Calculated properties

Cu2CdPbS2Se2 (C2), on the lattice of Cu2CdGeS2Se2 by PBEsol -> electronic density of states near the Fermi level (within about 0.2 eV) 0.152 states/eV per atom
monoclinic Al7Ru (P2/m, #10) by HSEsol+SOC -> calculated Eg 0.00 eV
Hf2NbAs (P4/mmm) by SCAN+rVV10 -> mean atomic volume 18.3 A^3/atom
trigonal Ag2FrRbTe2 (P-3m1, #164) by r2SCAN+SOC -> mean atomic volume 36.8 A^3/atom
BaSrPdGa (R3m) by PET-MAD-S 1.6 (machine-learned potential) -> lowest zone-center optical phonon frequency (negative if imaginary) 57.38 cm^-1
rhombohedral CGaV2 (R3m, #160) by r2SCAN -> mean atomic volume 11.7 A^3/atom
monoclinic Al3As2InSb2 (Cm, #8) by HSE06 -> calculated Eg 1.23 eV
tetragonal AsAu2CuSe4 (I-42m, #121) by PBEsol -> B0 70 GPa
monoclinic AgC2KN2 (C2/m, #12) by HSE06 -> calculated Eg 4.68 eV
cubic AlFe2Mn (Fm-3m, #225), on the lattice of MnFe2Ga by r2SCAN (remark: doubtful; without LO-TO splitting) -> highest optical phonon frequency at Γ 321 cm^-1
B20 AlPt by r2SCAN+SOC -> mean atomic volume 14.5 A^3/atom
monoclinic ordered Sn0.25Si0.25Ge0.5 (Pm, #6) by r2SCAN -> mean atomic volume 25.0 A^3/atom
Hf3Ta5V4 (I4mm) by HSE06 -> calculated Eg 0.00 eV
rhombohedral ordered GeSe0.5Te0.5 (R3m, #160), +3% biaxial strain in the (0001) plane, other dimensions held by HSE06 -> calculated Eg 0.95 eV
rhombohedral SiY2 (R-3m, #166) by PBEsol -> electronic density of states near the Fermi level (within about 0.2 eV) 1.216 states/eV per atom, mean carrier speed at the Fermi energy 2.367 10⁵ m/s
hexagonal ordered Sn0.5Ge0.5 (P63mc, #186), -0.5% uniaxial strain along [0001] by mBEEF -> calculated Eg 0.00 eV
tetragonal AsLaOTa (P4/nmm, #129), on the lattice of LaTaPO by r2SCAN-L -> electronic density of states near the Fermi level (within about 0.2 eV) 0.445 states/eV per atom
monoclinic I3PZn3 (Pm, #6), -2.4% uniaxial strain along [100] by PBEsol -> lowest zone-center optical phonon frequency (negative if imaginary) 34.84 cm^-1, one-third of the trace of the high-frequency dielectric tensor 6.226, long-wavelength refractive index n∞ averaged over polarisation directions 2.495
orthorhombic ordered Be2Zr0.5Ti0.5 (Immm, #71), +1% biaxial strain in the (001) plane, other dimensions held by HSE06 (remark: without LO-TO splitting) -> highest optical phonon frequency at Γ 620 cm^-1
tetragonal BaK2O7Ta2 (I4/mmm, #139) by PBEsol -> formation enthalpy -2.81 eV/atom
hexagonal Mg6SSe5 (P-62m, #189) by r2SCAN -> mean atomic volume 20.1 A^3/atom
akimotoite (MgO3Si) (R-3, #148), +1.5% uniaxial strain along [0001] by PBEsol -> calculated Eg (direct) 6.074 eV [observed: unstrained MgO3Si (enstatite, Pbca): band gap = 8.8 eV (300 K, normal-incidence specular reflectance)]
monoclinic AlAs2Ga2P (Cm, #8) by LDA -> mean atomic volume 21.6 A^3/atom
cubic PdZr3 (Pm-3n, #223) by HSE06 (remark: doubtful: it includes the strain energy of another functional's geometry) -> formation enthalpy -0.32 eV/atom